## orthorhombic AsLiSr [Pnma, no. 62], (101) surface plane
r2SCAN results
surface formation energy: 0.75 J m⁻²

## monoclinic O6Si2Ti [C2/c, no. 15]
DD-r2SCANH results
bandgap difference (lowest direct − fundamental, DD-r2SCANH): 0.03 eV